Calculated properties

crystal & method & remark & result \\
\hline
elementary step c-(CH$_2$CHCHCHCHCH)* → C$_6$H$_6$* + H* over Mo(111) & harmonic transition-state theory on optB88-vdW//rev-vdW-DF2 & the same calculation in rev-vdW-DF2 missed its lab check on barriers & base-10 logarithm of the forward reaction rate constant in s⁻¹ at 200 °C 10.9; base-10 logarithm of the forward reaction rate constant in s⁻¹ at 300 °C 11.3; base-10 logarithm of the forward reaction rate constant in s⁻¹ at 400 °C 11.6; log10 of the reverse rate constant in s⁻¹ at 300 °C, per site at unit coverages 5.0 \\
elementary step CH$_3$CHNHCH$_3$* + * → CH$_3$CNHCH$_3$* + H* on Ru(0001) & harmonic transition-state theory on optB88-vdW//rev-vdW-DF2 & the same calculation in rev-vdW-DF2 missed its lab check on barriers & base-10 logarithm of the forward reaction rate constant in s⁻¹ at 200 °C 10.4; base-10 logarithm of the forward reaction rate constant in s⁻¹ at 300 °C 10.9; base-10 logarithm of the forward reaction rate constant in s⁻¹ at 400 °C 11.2; log10 of the reverse rate constant in s⁻¹ at 300 °C, per site at unit coverages 7.7 \\
elementary step CHCCH* + * → CHC* + CH* on Ir(111) & harmonic transition-state theory on rev-vdW-DF2 & this method missed its lab check on barriers & base-10 logarithm of the forward reaction rate constant in s⁻¹ at 200 °C 0.4; base-10 logarithm of the forward reaction rate constant in s⁻¹ at 300 °C 2.6; base-10 logarithm of the forward reaction rate constant in s⁻¹ at 400 °C 4.2; log10 of the reverse rate constant in s⁻¹ at 300 °C, per site at unit coverages 1.0 \\
conversion of surface-bound cyclo[CH$_2$CHCHCHCH$_2$CHCHCH] to cyclo[CCHCH$_2$CHCHCHCH$_2$CH] by O adatoms, with OH* as co-product, on Rh(111) & harmonic transition-state theory on rev-vdW-DF2 & this method missed its lab check on barriers & log10 of the forward reaction rate per site in s⁻¹ at unit coverages and 200 °C -1.9; log10 of the forward reaction rate per site in s⁻¹ at unit coverages and 300 °C 0.8; log10 of the forward reaction rate per site in s⁻¹ at unit coverages and 400 °C 2.6; log10 of the reverse rate constant in s⁻¹ at 300 °C, per site at unit coverages 3.1 \\